Calculated properties

formula  symmetry  system  theory  remark  result
Co2NiAl3  P3m1  (11-20) surface, 8.1 Å film  HISS  -  calculated bandgap energy 0.00 eV
Pd2Si  Fm-3m, no. 225  -  DFT-PBEsol  -  average DOS within approximately ±0.2 eV of the Fermi level 0.576 states/eV per atom; average vF 5.513 10⁵ m/s
Cs2MgCdP2  P-4m2, no. 115  -  DFT-r2SCAN  -  calculated width of the largest electronic gap close to EF 1.214 eV; calculated energy separation between the highest filled and lowest empty states 1.214 eV
Ba3RhC3N3  P6_3/m, no. 176  Al incorporated on the C sublattice (AlC), 1 in 12  DFT-r2SCAN  -  substitution energy 1.71 eV
HfTa2NbC4  R3m, no. 160  -  PET-OMAD-S (machine-learned potential)  -  elastic stiffness constant C44 204.4 GPa; Poisson's ratio (Hill) 0.257; speed of sound (longitudinal, polycrystalline) 6.274 km s⁻¹; transverse acoustic velocity vT in polycrystalline form 3.586 km s⁻¹; elastic Debye temperature θD 529.5 K
Pb3CdS4  Imm2, no. 44  -  optB88-vdW  -  atomic volume 26.6 Å³/atom
FePt3Ni4  Immm, no. 71  -  DFT-PBEsol  -  compression modulus 240 GPa
Zr2VCo3  R-3m, no. 166  -  PBEsol+SOC  -  average DOS within approximately ±0.4 eV of the Fermi level 1.065 states/eV per atom
TlSe-type In0.5Ga0.5Se(100) slab  -  12.2 Å film  DFT (LDA)  -  average DOS within approximately ±0.2 eV of the Fermi level 0.157 states/eV per atom
Sr3LaPd4As4  C2/m, no. 12  -  DFT-PBEsol  -  atomic volume 22.7 Å³/atom
Nb6CN2(10-10) slab  P-31m, no. 162  4.6 Å film  vdW-DF3-opt2  -  work function 3.76 eV
UIrGa5  P4/mmm  Al substituting for Ga (12-fold site), 1 in 20  OFR2  doubtful: it includes the strain energy of another functional's geometry  substitution energy 0.03 eV
PbSnPo2  R-3m  (11-20) surface, 9.2 Å film  BEEF-vdW  doubtful: it includes the strain energy of another functional's geometry  surface energy 0.20 J m⁻²
Heusler MnCu2In(110) slab  -  8.6 Å film  PBEsol+SOC  -  net magnetic moment μ 0.99 μB/atom
NbNi5  F-43m, no. 216  neutral missing Ni atom (VNi) (6-fold site), 24-atom cell, Nb-rich  r²SCAN+rVV10  -  formation energy 1.37 eV
Ti2RuNi2Al5(110) slab  P4/mmm, no. 123  8.2 Å film  DFT-r2SCAN  -  calculated bandgap energy 0.00 eV
NbTa8  I4/mmm, no. 139  -  BEEF-vdW  -  atomic volume 18.3 Å³/atom
ordered In0.75Ga0.25Se  Pm-3m, no. 221  -  optB88-vdW  -  compression modulus 52 GPa
MnRuSe2  P-4m2  -  HSE06+D3(BJ)  doubtful  max. atomic spin moment ms 3.842 Bohr magnetons
LaIrGe  -  (001) thin film, about 10 Å thick (on the ordered crystal's own axes), with Y for the outermost La  DFT (LDA)  -  work function 4.09 eV
Mn2NiAl3(110) slab  P4/mmm, no. 123  3.9 Å film  WC  doubtful: it includes the strain energy of another functional's geometry  surface energy 2.14 J m⁻²
Cu2Ag2Al3  P1, no. 1  -  EAM (force field)  -  transverse acoustic velocity vT in polycrystalline form 2.412 km s⁻¹; elastic Debye temperature θD 323.7 K
MnRuIrGe(110) slab  F-43m, no. 216  6.3 Å film  DFT-HSE06  -  net magnetic moment μ 1.03 μB/atom
Sr2Rh4CuSb3  P-4m2, no. 115  neutral H interstitial (H_i), 30-atom cell, from the pure elements  DFT-PBEsol  -  formation energy -0.33 eV
YSc2In3N6  P4/mmm  -  DFT-r2SCAN  -  a-axis length 3.304 angstrom; cell length c 13.86 angstrom
MgSc5Cu4Ni2  Cm, no. 8  -  DFT-PBEsol  -  heat of formation -0.31 eV per atom
KTaO3  R-3  (10-11) surface, 13.6 Å film  vdW-DF-C09  -  conduction band minimum below the vacuum level 1.22 eV
Ti4CuAg11  Pm-3m, no. 221  -  DFT-PBEsol  -  heat of formation 0.08 eV per atom
Hg3Zn2Te5  Imm2  (010) surface, 11.2 Å film  GW (G₀W₀@r²SCAN)  -  calculated minimum vertical band gap 1.917 eV
MgSc2Sn  P4/mmm, no. 123  neutral Mg on the Sn site (MgSn), 32-atom cell  DFT-r2SCAN  -  mean outward displacement of first-shell atoms from the defect site -0.006 angstrom; largest displacement magnitude among host-lattice atoms 0.035 angstrom
Pd6InSb  P-6m2, no. 187  Ga incorporated on the In sublattice (GaIn), 1 in 6  PBEsol+DMFT  -  largest local d moment surviving at long times in the paramagnet 0.023 Bohr magnetons; maximum equal-time d-shell moment 0.689 Bohr magnetons
Pb2SeTe  I41/amd  (100) surface, 15.7 Å film  SCAN+rVV10  doubtful: it includes the strain energy of another functional's geometry  surface energy 0.25 J m⁻²